Relaxed structures from a DFT study of Ru(MeCp)2 adsorbed on Ru(0001) precovered with 7.5 CO per nm²

They can include metastable forms and reference structures, such as a clean host or a free molecule. Learned potentials proposed many of the starting structures, and made any amorphous part.

A slab (C24H14O12Ru101), relaxed in rev-vdW-DF2 with the first 50 atoms held:
151
Lattice="13.5531 0 0 -6.7765 11.7373 0 0 0 30" pbc="T T F"
Ru 0 1.565 6
Ru 2.711 1.565 6
Ru 5.421 1.565 6
Ru 8.132 1.565 6
Ru 10.842 1.565 6
Ru -1.355 3.912 6
Ru 1.355 3.912 6
Ru 4.066 3.912 6
Ru 6.777 3.912 6
Ru 9.487 3.912 6
Ru -2.711 6.26 6
Ru 0 6.26 6
Ru 2.711 6.26 6
Ru 5.421 6.26 6
Ru 8.132 6.26 6
Ru -4.066 8.607 6
Ru -1.355 8.607 6
Ru 1.355 8.607 6
Ru 4.066 8.607 6
Ru 6.776 8.607 6
Ru -5.421 10.955 6
Ru -2.711 10.955 6
Ru 0 10.955 6
Ru 2.711 10.955 6
Ru 5.421 10.955 6
Ru 1.355 0.782 8.138
Ru 4.066 0.782 8.138
Ru 6.777 0.782 8.138
Ru 9.487 0.782 8.138
Ru 12.198 0.782 8.138
Ru 0 3.13 8.138
Ru 2.711 3.13 8.138
Ru 5.421 3.13 8.138
Ru 8.132 3.13 8.138
Ru 10.843 3.13 8.138
Ru -1.355 5.477 8.138
Ru 1.355 5.477 8.138
Ru 4.066 5.477 8.138
Ru 6.777 5.477 8.138
Ru 9.487 5.477 8.138
Ru -2.711 7.825 8.138
Ru 0 7.825 8.138
Ru 2.711 7.825 8.138
Ru 5.421 7.825 8.138
Ru 8.132 7.825 8.138
Ru -4.066 10.172 8.138
Ru -1.355 10.172 8.138
Ru 1.355 10.172 8.138
Ru 4.066 10.172 8.138
Ru 6.777 10.172 8.138
Ru 5.418 1.574 10.246
Ru 4.068 3.93 10.243
Ru 9.483 3.907 10.246
Ru -0.006 6.26 10.249
Ru 2.717 6.256 10.248
Ru 5.403 6.26 10.244
Ru 8.142 6.27 10.249
Ru 1.349 8.605 10.238
Ru 0.011 10.946 10.248
Ru -5.417 10.96 10.219
Ru 0.002 1.56 10.287
Ru 2.706 1.571 10.259
Ru 8.13 1.571 10.296
Ru 10.847 1.578 10.279
Ru -1.364 3.924 10.274
Ru 1.353 3.903 10.257
Ru 6.792 3.907 10.255
Ru -2.696 6.258 10.255
Ru -4.084 8.605 10.289
Ru -1.351 8.612 10.278
Ru 4.077 8.618 10.267
Ru 6.778 8.599 10.281
Ru -2.708 10.945 10.257
Ru 2.69 10.955 10.275
Ru 5.427 10.962 10.267
Ru -0.004 3.139 12.349
Ru 10.85 3.151 12.323
Ru -1.348 5.449 12.324
Ru 8.171 7.806 12.338
Ru -2.738 7.864 12.325
Ru 4.054 10.204 12.332
Ru 1.366 0.797 12.434
Ru 4.07 0.75 12.381
Ru 6.764 0.814 12.43
Ru 9.504 0.803 12.355
Ru 12.173 0.817 12.372
Ru 2.687 3.125 12.437
Ru 5.451 3.131 12.431
Ru 8.127 3.141 12.363
Ru 1.34 5.471 12.402
Ru 4.067 5.502 12.369
Ru 6.782 5.519 12.4
Ru -0.043 7.82 12.421
Ru 2.73 7.845 12.426
Ru 5.408 7.832 12.385
Ru -4.02 10.146 12.36
Ru 1.358 10.146 12.367
Ru -1.387 10.168 12.386
Ru 9.531 5.49 12.463
Ru 6.79 10.149 12.456
C 4.088 3.844 13.845
C -5.504 10.998 13.848
C 0.047 10.99 13.78
C 1.542 2.194 13.933
C 6.746 2.301 13.905
C 6.15 8.983 13.96
C -0.559 7.811 14.247
C 10.87 0.01 14.335
C 4.126 0.644 14.289
C 1.298 5.404 14.297
C 9.82 5.552 14.32
C 6.736 5.657 14.295
C 2.831 8.086 14.293
H 4.129 10.628 14.406
C 9.632 0.76 14.684
H 8.646 0.321 14.81
C 12.008 0.867 14.779
H 13.034 0.534 14.916
O 4.085 4.054 15.016
O 0.097 10.821 14.969
O -5.271 10.895 15.015
O 1.432 2.265 15.112
O 6.91 2.401 15.079
O 6.098 8.846 15.137
H -1.018 3.909 15.153
C 10.035 2.002 15.302
O 4.167 0.61 15.439
C 11.46 2.072 15.383
O 6.718 5.727 15.447
O -0.839 7.792 15.373
O 2.881 8.246 15.442
O 1.279 5.367 15.452
O 9.978 5.589 15.471
H 9.344 2.758 15.67
C -1.328 3.218 15.958
Ru 10.767 0.319 16.514
H -0.416 2.886 16.466
H -1.958 3.787 16.654
H 4.534 9.284 17.293
H 7.044 10.45 17.331
H 2.026 10.231 17.679
C 4.276 10.247 17.726
C 2.95 10.749 17.927
H 0.418 0.359 17.991
C 6.707 11.121 18.131
C 5.22 11.248 18.142
C 9.834 0.334 18.471
C 11.232 0.64 18.601
H 9.005 0.988 18.729
H 11.651 1.572 18.973
H 7.056 10.707 19.092

A slab (C24H14O12Ru101), relaxed in rev-vdW-DF2 with the first 50 atoms held:
151
Lattice="13.5531 0 0 -6.7765 11.7373 0 0 0 30" pbc="T T F"
Ru 0 1.565 6
Ru 2.711 1.565 6
Ru 5.421 1.565 6
Ru 8.132 1.565 6
Ru 10.842 1.565 6
Ru -1.355 3.912 6
Ru 1.355 3.912 6
Ru 4.066 3.912 6
Ru 6.777 3.912 6
Ru 9.487 3.912 6
Ru -2.711 6.26 6
Ru 0 6.26 6
Ru 2.711 6.26 6
Ru 5.421 6.26 6
Ru 8.132 6.26 6
Ru -4.066 8.607 6
Ru -1.355 8.607 6
Ru 1.355 8.607 6
Ru 4.066 8.607 6
Ru 6.776 8.607 6
Ru -5.421 10.955 6
Ru -2.711 10.955 6
Ru 0 10.955 6
Ru 2.711 10.955 6
Ru 5.421 10.955 6
Ru 1.355 0.782 8.138
Ru 4.066 0.782 8.138
Ru 6.777 0.782 8.138
Ru 9.487 0.782 8.138
Ru 12.198 0.782 8.138
Ru 0 3.13 8.138
Ru 2.711 3.13 8.138
Ru 5.421 3.13 8.138
Ru 8.132 3.13 8.138
Ru 10.843 3.13 8.138
Ru -1.355 5.477 8.138
Ru 1.355 5.477 8.138
Ru 4.066 5.477 8.138
Ru 6.777 5.477 8.138
Ru 9.487 5.477 8.138
Ru -2.711 7.825 8.138
Ru 0 7.825 8.138
Ru 2.711 7.825 8.138
Ru 5.421 7.825 8.138
Ru 8.132 7.825 8.138
Ru -4.066 10.172 8.138
Ru -1.355 10.172 8.138
Ru 1.355 10.172 8.138
Ru 4.066 10.172 8.138
Ru 6.777 10.172 8.138
Ru 5.412 1.574 10.248
Ru 4.073 3.93 10.238
Ru 9.482 3.904 10.25
Ru -0.013 6.257 10.249
Ru 2.713 6.255 10.249
Ru 8.148 6.273 10.247
Ru 1.353 8.608 10.241
Ru -5.411 10.964 10.225
Ru 0.007 1.556 10.296
Ru 2.7 1.571 10.268
Ru 8.13 1.571 10.294
Ru 10.855 1.575 10.28
Ru -1.361 3.924 10.274
Ru 1.355 3.91 10.259
Ru 6.791 3.907 10.254
Ru -2.693 6.254 10.255
Ru 5.404 6.263 10.266
Ru -4.082 8.601 10.266
Ru -1.345 8.61 10.255
Ru 4.078 8.616 10.273
Ru 6.774 8.592 10.265
Ru -2.706 10.936 10.252
Ru 0.004 10.947 10.263
Ru 2.698 10.949 10.277
Ru 5.421 10.96 10.265
Ru 9.506 0.8 12.35
Ru 10.858 3.145 12.321
Ru -1.345 5.455 12.332
Ru 5.427 7.823 12.321
Ru 8.122 7.824 12.319
Ru -4.064 10.186 12.31
Ru 4.076 10.194 12.34
Ru 4.044 0.726 12.403
Ru 1.362 0.785 12.373
Ru 6.765 0.812 12.421
Ru 12.19 0.8 12.37
Ru -0.01 3.136 12.357
Ru 2.69 3.121 12.446
Ru 5.453 3.124 12.432
Ru 8.123 3.129 12.367
Ru 1.339 5.47 12.408
Ru 4.067 5.485 12.368
Ru 6.774 5.528 12.415
Ru 9.516 5.454 12.439
Ru -0.011 7.822 12.411
Ru 2.75 7.844 12.435
Ru -2.737 7.863 12.427
Ru -1.363 10.178 12.38
Ru 1.365 10.15 12.371
Ru 6.814 10.15 12.425
C 0.016 11.004 13.783
C 1.535 2.239 13.886
C 6.728 2.322 13.908
C 4.099 3.801 13.857
C -3.144 8.319 14.224
C 3.967 0.457 14.289
C 1.339 5.332 14.299
C 9.671 5.304 14.309
C 6.646 5.846 14.283
C -0.156 7.854 14.301
C 3.107 8 14.278
C 7.02 9.863 14.27
C 4.157 11.698 14.312
H 4.235 10.572 14.373
C 9.677 0.668 14.679
H 8.703 0.198 14.798
C 12.045 0.843 14.775
H 13.089 0.558 14.88
O 4.105 4.012 15.027
O 0.083 10.857 14.974
O 1.401 2.138 15.065
O 6.889 2.399 15.084
H -1.074 3.895 15.188
C 10.043 1.908 15.324
O -3.364 8.556 15.34
O 3.925 0.314 15.434
C 11.466 2.021 15.399
O 6.573 6.038 15.422
O 3.314 8.097 15.42
O 7.125 9.687 15.417
O 1.346 5.247 15.451
O 9.747 5.234 15.466
O -0.223 7.874 15.455
H 9.329 2.634 15.706
C -1.346 3.177 15.984
Ru 10.825 0.229 16.502
H -0.412 2.862 16.464
H -1.976 3.711 16.706
H 5.124 9.363 17.32
H 2.447 9.72 17.485
H -6.243 11.078 17.603
C 4.621 10.238 17.727
C 3.205 10.426 17.814
C 5.278 11.415 18.232
H 0.232 0.956 18.297
C 6.75 11.628 18.371
C 2.966 11.726 18.37
H 8.769 0.435 18.555
C 11.018 0.593 18.627
H 11.183 1.587 19.038
H -6.461 11.269 19.356

A slab (C24H14O12Ru101), relaxed in rev-vdW-DF2 with the first 50 atoms held:
151
Lattice="13.5531 0 0 -6.7765 11.7373 0 0 0 30" pbc="T T F"
Ru 0 1.565 6
Ru 2.711 1.565 6
Ru 5.421 1.565 6
Ru 8.132 1.565 6
Ru 10.842 1.565 6
Ru -1.355 3.912 6
Ru 1.355 3.912 6
Ru 4.066 3.912 6
Ru 6.777 3.912 6
Ru 9.487 3.912 6
Ru -2.711 6.26 6
Ru 0 6.26 6
Ru 2.711 6.26 6
Ru 5.421 6.26 6
Ru 8.132 6.26 6
Ru -4.066 8.607 6
Ru -1.355 8.607 6
Ru 1.355 8.607 6
Ru 4.066 8.607 6
Ru 6.776 8.607 6
Ru -5.421 10.955 6
Ru -2.711 10.955 6
Ru 0 10.955 6
Ru 2.711 10.955 6
Ru 5.421 10.955 6
Ru 1.355 0.782 8.138
Ru 4.066 0.782 8.138
Ru 6.777 0.782 8.138
Ru 9.487 0.782 8.138
Ru 12.198 0.782 8.138
Ru 0 3.13 8.138
Ru 2.711 3.13 8.138
Ru 5.421 3.13 8.138
Ru 8.132 3.13 8.138
Ru 10.843 3.13 8.138
Ru -1.355 5.477 8.138
Ru 1.355 5.477 8.138
Ru 4.066 5.477 8.138
Ru 6.777 5.477 8.138
Ru 9.487 5.477 8.138
Ru -2.711 7.825 8.138
Ru 0 7.825 8.138
Ru 2.711 7.825 8.138
Ru 5.421 7.825 8.138
Ru 8.132 7.825 8.138
Ru -4.066 10.172 8.138
Ru -1.355 10.172 8.138
Ru 1.355 10.172 8.138
Ru 4.066 10.172 8.138
Ru 6.777 10.172 8.138
Ru 4.063 3.925 10.237
Ru 9.487 3.904 10.238
Ru 2.714 6.257 10.245
Ru 5.404 6.256 10.247
Ru 8.144 6.274 10.245
Ru 1.357 8.607 10.247
Ru -5.41 10.961 10.231
Ru 0.003 1.562 10.286
Ru 2.717 1.571 10.258
Ru 5.427 1.575 10.254
Ru 8.13 1.577 10.3
Ru 10.841 1.577 10.279
Ru -1.357 3.926 10.277
Ru 1.358 3.902 10.254
Ru 6.792 3.907 10.258
Ru -2.691 6.254 10.253
Ru -0.017 6.267 10.255
Ru -4.09 8.604 10.274
Ru -1.352 8.608 10.256
Ru 4.077 8.612 10.261
Ru 6.775 8.601 10.287
Ru -2.709 10.936 10.251
Ru 2.698 10.949 10.273
Ru 0.002 10.953 10.255
Ru 5.426 10.961 10.261
Ru -0.014 3.14 12.348
Ru 10.865 3.141 12.323
Ru -1.351 5.458 12.334
Ru -1.345 10.19 12.316
Ru 1.333 10.185 12.312
Ru 4.061 10.208 12.335
Ru 4.114 0.725 12.411
Ru 1.368 0.804 12.43
Ru 6.784 0.759 12.356
Ru 9.486 0.773 12.358
Ru 12.177 0.809 12.361
Ru 2.689 3.122 12.439
Ru 5.451 3.119 12.442
Ru 8.124 3.118 12.381
Ru 9.512 5.449 12.436
Ru 1.328 5.473 12.399
Ru 4.065 5.485 12.363
Ru 6.779 5.509 12.402
Ru 2.757 7.827 12.431
Ru 5.427 7.825 12.379
Ru 8.139 7.796 12.352
Ru -2.733 7.856 12.437
Ru 0.006 7.864 12.431
Ru -4.025 10.171 12.354
Ru 6.798 10.161 12.445
C -5.456 11.027 13.835
C 1.591 2.175 13.947
C 6.778 2.45 13.879
C 4.063 3.823 13.854
C 6.447 8.795 13.903
C 4.293 0.497 14.293
C 9.696 5.168 14.289
C 1.148 5.403 14.288
C 6.687 5.605 14.299
C 3.171 7.782 14.269
C -2.985 8.112 14.297
C 0.083 8.342 14.26
H 4.118 10.421 14.348
C 4.035 11.557 14.279
C 9.559 0.497 14.721
H 8.569 0.042 14.751
C 11.927 0.684 14.765
H 12.968 0.381 14.857
O 4.057 4.039 15.024
O -5.24 10.914 15.005
O 1.466 2.249 15.123
O 6.884 2.303 15.056
O 6.514 8.632 15.079
H -1.18 3.693 15.305
O 4.397 0.38 15.437
C 9.933 1.699 15.428
O 9.784 5.026 15.439
O 1.048 5.365 15.439
O 3.374 7.758 15.414
O -3.127 8.262 15.437
O 0.144 8.616 15.388
C 11.357 1.819 15.466
O 6.642 5.643 15.451
H 9.227 2.407 15.854
C -1.432 2.945 16.077
H -0.485 2.601 16.511
Ru 3.984 11.699 16.485
H 11.52 3.451 16.844
H 4.826 8.955 17.12
H 7.195 10.351 17.261
H 2.229 9.6 17.543
C 4.462 9.862 17.599
C 3.09 10.206 17.817
H 0.394 0.248 17.97
C 5.292 10.932 18.078
C 6.785 10.961 18.076
C 3.053 11.5 18.434
C 11.187 0.208 18.59
H 8.937 0.308 18.726
H 11.502 1.16 19.015
H 7.167 10.557 19.028

A slab (C24H14O12Ru101), relaxed in rev-vdW-DF2 with the first 50 atoms held:
151
Lattice="13.5531 0 0 -6.7765 11.7373 0 0 0 30" pbc="T T F"
Ru 0 1.565 6
Ru 2.711 1.565 6
Ru 5.421 1.565 6
Ru 8.132 1.565 6
Ru 10.842 1.565 6
Ru -1.355 3.912 6
Ru 1.355 3.912 6
Ru 4.066 3.912 6
Ru 6.777 3.912 6
Ru 9.487 3.912 6
Ru -2.711 6.26 6
Ru 0 6.26 6
Ru 2.711 6.26 6
Ru 5.421 6.26 6
Ru 8.132 6.26 6
Ru -4.066 8.607 6
Ru -1.355 8.607 6
Ru 1.355 8.607 6
Ru 4.066 8.607 6
Ru 6.776 8.607 6
Ru -5.421 10.955 6
Ru -2.711 10.955 6
Ru 0 10.955 6
Ru 2.711 10.955 6
Ru 5.421 10.955 6
Ru 1.355 0.782 8.138
Ru 4.066 0.782 8.138
Ru 6.777 0.782 8.138
Ru 9.487 0.782 8.138
Ru 12.198 0.782 8.138
Ru 0 3.13 8.138
Ru 2.711 3.13 8.138
Ru 5.421 3.13 8.138
Ru 8.132 3.13 8.138
Ru 10.843 3.13 8.138
Ru -1.355 5.477 8.138
Ru 1.355 5.477 8.138
Ru 4.066 5.477 8.138
Ru 6.777 5.477 8.138
Ru 9.487 5.477 8.138
Ru -2.711 7.825 8.138
Ru 0 7.825 8.138
Ru 2.711 7.825 8.138
Ru 5.421 7.825 8.138
Ru 8.132 7.825 8.138
Ru -4.066 10.172 8.138
Ru -1.355 10.172 8.138
Ru 1.355 10.172 8.138
Ru 4.066 10.172 8.138
Ru 6.777 10.172 8.138
Ru 4.062 3.926 10.234
Ru 9.486 3.897 10.234
Ru -2.697 6.256 10.25
Ru -0.008 6.266 10.248
Ru 2.712 6.257 10.249
Ru 5.405 6.258 10.241
Ru 8.143 6.27 10.25
Ru 1.354 8.61 10.239
Ru -2.716 10.938 10.248
Ru -5.412 10.961 10.222
Ru 0.012 10.956 10.247
Ru 0.002 1.56 10.287
Ru 2.718 1.569 10.25
Ru 5.424 1.573 10.252
Ru 8.127 1.576 10.299
Ru 10.839 1.576 10.281
Ru -1.358 3.922 10.269
Ru 1.354 3.902 10.255
Ru 6.792 3.912 10.261
Ru -4.077 8.605 10.312
Ru -1.359 8.609 10.261
Ru 4.078 8.612 10.266
Ru 6.783 8.6 10.28
Ru 2.694 10.947 10.279
Ru 5.42 10.962 10.265
Ru -0.012 3.132 12.35
Ru 10.863 3.146 12.319
Ru -1.356 5.465 12.322
Ru -1.33 10.194 12.312
Ru 1.311 10.177 12.312
Ru 4.054 10.205 12.34
Ru 4.104 0.719 12.407
Ru 1.367 0.8 12.425
Ru 6.775 0.764 12.355
Ru 9.478 0.777 12.359
Ru 12.169 0.816 12.366
Ru 2.689 3.122 12.433
Ru 5.446 3.124 12.437
Ru 8.124 3.126 12.379
Ru 9.518 5.444 12.433
Ru 1.327 5.472 12.398
Ru 4.062 5.497 12.362
Ru 6.773 5.525 12.409
Ru -2.692 7.811 12.377
Ru 2.733 7.835 12.423
Ru 5.419 7.833 12.382
Ru 8.144 7.788 12.403
Ru -0.034 7.857 12.442
Ru -4.044 10.168 12.443
Ru 6.766 10.168 12.437
C 4.066 3.825 13.847
C -3.971 8.603 13.822
C 1.568 2.209 13.933
C 6.733 2.456 13.876
C -5.563 11.075 13.878
C 6.134 8.993 13.953
C 4.228 0.464 14.289
C 9.722 5.308 14.303
C 1.166 5.409 14.288
C 6.677 5.716 14.298
C 2.926 7.941 14.294
C -0.339 8.164 14.283
C 3.97 11.624 14.305
H 4.024 10.497 14.383
C 9.503 0.599 14.716
H 8.506 0.161 14.757
C 11.875 0.743 14.769
H 12.906 0.416 14.894
O 4.06 4.058 15.014
O -4.006 8.468 15.007
O 1.437 2.282 15.108
O 6.855 2.315 15.052
O 6.082 8.88 15.132
O -5.474 11.05 15.067
H -1.18 3.762 15.231
O 4.301 0.337 15.435
C 9.895 1.817 15.384
C 11.321 1.91 15.43
O 1.074 5.374 15.44
O 6.632 5.809 15.448
O 3.021 8.015 15.449
O -0.49 8.342 15.421
O 9.821 5.242 15.457
H 9.201 2.551 15.786
C -1.452 3.038 16.02
Ru 10.676 0.103 16.507
H -0.516 2.688 16.47
H -2.05 3.574 16.767
H 4.618 9.091 17.252
H 7.047 10.399 17.356
H 2.051 9.859 17.632
C 4.292 10.028 17.696
C 2.935 10.439 17.888
H 0.308 0.312 18.021
C 5.164 11.08 18.14
C 6.656 11.046 18.151
C 9.726 0.019 18.453
C 11.099 0.413 18.603
H 8.854 0.614 18.715
H 11.452 1.365 18.994
H 7.012 10.652 19.117

A slab (C24H14O12Ru101, net moment 0.2 μB), relaxed in rev-vdW-DF2 with the first 50 atoms held:
151
Lattice="13.5531 0 0 -6.7765 11.7373 0 0 0 30" pbc="T T F"
Ru 0 1.565 6
Ru 2.711 1.565 6
Ru 5.421 1.565 6
Ru 8.132 1.565 6
Ru 10.842 1.565 6
Ru -1.355 3.912 6
Ru 1.355 3.912 6
Ru 4.066 3.912 6
Ru 6.777 3.912 6
Ru 9.487 3.912 6
Ru -2.711 6.26 6
Ru 0 6.26 6
Ru 2.711 6.26 6
Ru 5.421 6.26 6
Ru 8.132 6.26 6
Ru -4.066 8.607 6
Ru -1.355 8.607 6
Ru 1.355 8.607 6
Ru 4.066 8.607 6
Ru 6.776 8.607 6
Ru -5.421 10.955 6
Ru -2.711 10.955 6
Ru 0 10.955 6
Ru 2.711 10.955 6
Ru 5.421 10.955 6
Ru 1.355 0.782 8.138
Ru 4.066 0.782 8.138
Ru 6.777 0.782 8.138
Ru 9.487 0.782 8.138
Ru 12.198 0.782 8.138
Ru 0 3.13 8.138
Ru 2.711 3.13 8.138
Ru 5.421 3.13 8.138
Ru 8.132 3.13 8.138
Ru 10.843 3.13 8.138
Ru -1.355 5.477 8.138
Ru 1.355 5.477 8.138
Ru 4.066 5.477 8.138
Ru 6.777 5.477 8.138
Ru 9.487 5.477 8.138
Ru -2.711 7.825 8.138
Ru 0 7.825 8.138
Ru 2.711 7.825 8.138
Ru 5.421 7.825 8.138
Ru 8.132 7.825 8.138
Ru -4.066 10.172 8.138
Ru -1.355 10.172 8.138
Ru 1.355 10.172 8.138
Ru 4.066 10.172 8.138
Ru 6.777 10.172 8.138
Ru 2.697 1.565 10.249
Ru 1.372 8.603 10.245
Ru 2.716 10.966 10.249
Ru 0.013 1.555 10.273
Ru 5.435 1.57 10.254
Ru 8.141 1.559 10.259
Ru 10.842 1.578 10.273
Ru -1.37 3.91 10.268
Ru 1.385 3.921 10.264
Ru 4.072 3.895 10.272
Ru 6.771 3.926 10.262
Ru 9.497 3.901 10.252
Ru 0.004 6.24 10.259
Ru -2.689 6.26 10.256
Ru 2.704 6.279 10.277
Ru 5.432 6.266 10.295
Ru 8.117 6.258 10.252
Ru -4.066 8.593 10.255
Ru -1.353 8.622 10.257
Ru 4.062 8.585 10.254
Ru 6.791 8.611 10.256
Ru -0.011 10.946 10.268
Ru 5.425 10.948 10.255
Ru -5.415 10.968 10.268
Ru -2.695 10.958 10.258
Ru 6.792 0.787 12.312
Ru 2.731 3.149 12.328
Ru 5.426 3.121 12.312
Ru -1.353 5.475 12.316
Ru 1.39 5.472 12.328
Ru -2.703 7.816 12.306
Ru 2.706 7.812 12.329
Ru -1.351 10.16 12.323
Ru 1.372 0.78 12.371
Ru 4.098 0.809 12.444
Ru 9.48 0.775 12.376
Ru 12.237 0.763 12.449
Ru 8.109 3.119 12.435
Ru 10.848 3.14 12.388
Ru 0.032 3.166 12.423
Ru 6.809 5.44 12.363
Ru 4.046 5.461 12.382
Ru 9.519 5.491 12.437
Ru 0.006 7.799 12.443
Ru 8.191 7.813 12.366
Ru 4.042 10.129 12.397
Ru -4.009 10.151 12.419
Ru 1.343 10.195 12.427
Ru 6.795 10.191 12.44
Ru 5.425 7.819 12.476
C 10.891 1.509 13.813
C 5.363 6.224 13.797
C 6.847 8.694 13.844
C 6.707 11.718 13.928
C 0.978 10.64 14.236
C 4.428 1.005 14.291
C 7.82 3.003 14.302
C -0.11 3.336 14.306
C 9.623 5.629 14.32
C -0.135 7.643 14.318
C 3.961 9.883 14.283
C -3.813 10.028 14.303
O 10.711 1.607 14.989
H 3.82 3.807 14.994
O 5.554 6.019 14.961
O 7.024 8.554 15.014
O 0.134 0.073 15.091
H 2.678 6.26 15.266
O 4.64 1.104 15.428
O 7.64 2.943 15.445
O -0.266 3.41 15.449
O 3.93 9.748 15.431
O 0.771 10.867 15.356
O 9.677 5.707 15.474
O -0.226 7.568 15.472
O -3.697 9.958 15.451
C 3.084 4.09 15.748
C 2.49 5.391 15.897
C 2.6 3.26 16.811
H 2.86 2.217 16.973
C 1.647 5.354 17.054
H 6.609 4.789 17.195
H 1.047 6.179 17.43
H 5.519 7.255 17.414
C 1.705 4.036 17.622
Ru 3.719 4.951 17.651
C 5.892 5.104 17.95
C 5.312 6.409 18.065
H -0.063 3.137 18.403
C 0.898 3.531 18.771
C 5.33 4.278 18.975
H 5.564 3.23 19.149
C 4.393 6.385 19.163
H 1.414 2.715 19.296
H 0.68 4.33 19.493
H 3.79 7.221 19.508
C 4.397 5.064 19.737
H 3.414 3.548 20.908
C 3.642 4.622 20.948
H 2.695 5.172 21.051
H 4.235 4.804 21.859

A slab (C24H14O12Ru101), relaxed in rev-vdW-DF2 with the first 50 atoms held:
151
Lattice="13.5531 0 0 -6.7765 11.7373 0 0 0 30" pbc="T T F"
Ru 0 1.565 6
Ru 2.711 1.565 6
Ru 5.421 1.565 6
Ru 8.132 1.565 6
Ru 10.842 1.565 6
Ru -1.355 3.912 6
Ru 1.355 3.912 6
Ru 4.066 3.912 6
Ru 6.777 3.912 6
Ru 9.487 3.912 6
Ru -2.711 6.26 6
Ru 0 6.26 6
Ru 2.711 6.26 6
Ru 5.421 6.26 6
Ru 8.132 6.26 6
Ru -4.066 8.607 6
Ru -1.355 8.607 6
Ru 1.355 8.607 6
Ru 4.066 8.607 6
Ru 6.776 8.607 6
Ru -5.421 10.955 6
Ru -2.711 10.955 6
Ru 0 10.955 6
Ru 2.711 10.955 6
Ru 5.421 10.955 6
Ru 1.355 0.782 8.138
Ru 4.066 0.782 8.138
Ru 6.777 0.782 8.138
Ru 9.487 0.782 8.138
Ru 12.198 0.782 8.138
Ru 0 3.13 8.138
Ru 2.711 3.13 8.138
Ru 5.421 3.13 8.138
Ru 8.132 3.13 8.138
Ru 10.843 3.13 8.138
Ru -1.355 5.477 8.138
Ru 1.355 5.477 8.138
Ru 4.066 5.477 8.138
Ru 6.777 5.477 8.138
Ru 9.487 5.477 8.138
Ru -2.711 7.825 8.138
Ru 0 7.825 8.138
Ru 2.711 7.825 8.138
Ru 5.421 7.825 8.138
Ru 8.132 7.825 8.138
Ru -4.066 10.172 8.138
Ru -1.355 10.172 8.138
Ru 1.355 10.172 8.138
Ru 4.066 10.172 8.138
Ru 6.777 10.172 8.138
Ru 1.349 3.895 10.238
Ru 4.079 3.92 10.23
Ru 2.718 6.254 10.25
Ru -4.072 8.606 10.226
Ru -1.347 8.599 10.249
Ru 1.364 8.602 10.219
Ru 6.779 8.602 10.248
Ru 0.015 10.948 10.24
Ru -2.722 10.968 10.248
Ru 5.441 10.962 10.24
Ru 0 1.577 10.267
Ru 2.722 1.555 10.262
Ru 5.414 1.569 10.256
Ru 8.139 1.569 10.283
Ru 10.847 1.559 10.257
Ru -1.347 3.905 10.269
Ru 6.778 3.887 10.279
Ru 9.491 3.912 10.267
Ru -2.716 6.258 10.288
Ru -0.002 6.269 10.264
Ru 5.413 6.261 10.292
Ru 8.147 6.268 10.28
Ru 4.061 8.601 10.252
Ru -5.412 10.951 10.287
Ru 2.709 10.95 10.258
Ru 9.513 0.748 12.336
Ru -1.322 5.484 12.338
Ru 6.768 5.481 12.325
Ru 6.751 10.126 12.308
Ru 6.808 0.746 12.435
Ru 4.076 0.771 12.4
Ru 12.189 0.764 12.357
Ru 0.014 3.134 12.37
Ru 2.739 3.14 12.4
Ru 5.418 3.148 12.371
Ru 8.151 3.147 12.356
Ru 10.826 3.139 12.363
Ru 1.334 5.438 12.41
Ru 4.091 5.466 12.369
Ru 9.474 5.456 12.356
Ru -2.685 7.83 12.431
Ru -0.008 7.811 12.422
Ru 2.739 7.8 12.437
Ru 5.449 7.822 12.363
Ru 8.085 7.823 12.362
Ru -1.356 10.182 12.357
Ru 1.365 10.183 12.432
Ru 4.139 10.197 12.432
Ru 1.374 0.763 12.472
Ru -4.063 10.187 12.473
C -0.053 1.548 13.8
C 5.606 1.625 13.83
C -4.076 8.568 13.83
C 3.994 7.057 13.872
C -1.451 7.162 13.907
C 1.465 8.639 13.888
C 1.29 11.685 13.902
C -4.459 11.514 14.026
C 2.834 3.052 14.295
C 1.179 5.441 14.296
H 6.405 5.398 14.297
C -1.425 10.219 14.271
C 4.338 10.372 14.308
C 9.99 2.81 14.604
C 10.7 4.101 14.576
C 8.55 3.097 14.737
C 9.685 5.166 14.71
H 10.445 1.838 14.791
H -1.787 4.241 14.758
C 8.378 4.538 14.871
O -0.23 1.688 14.98
O 5.512 1.726 15.018
H 7.801 2.361 15.021
H 9.896 6.201 14.973
O 4.185 6.963 15.042
O -4.282 8.408 15
O 8.27 0.056 15.07
O -1.41 6.975 15.081
O 1.399 8.618 15.072
C 7.105 5.248 15.178
O -4.376 11.558 15.201
O 2.87 2.99 15.447
O 1.084 5.455 15.449
O -1.457 10.234 15.421
O 4.437 10.483 15.456
H 7.289 6.248 15.591
H 6.477 4.655 15.86
Ru 9.678 3.864 16.5
H -0.562 3.07 17.324
H -0.62 4.847 17.482
C -0.928 3.9 17.945
H 10.702 1.63 18.06
C 11.144 3.839 18.122
C 10.334 2.648 18.176
C 10.255 4.955 18.286
H -3 6.002 18.262
H 8.121 2.353 18.445
C 8.969 3.031 18.38
C 8.916 4.462 18.445
H 8.024 5.066 18.59
H -0.429 3.829 18.925
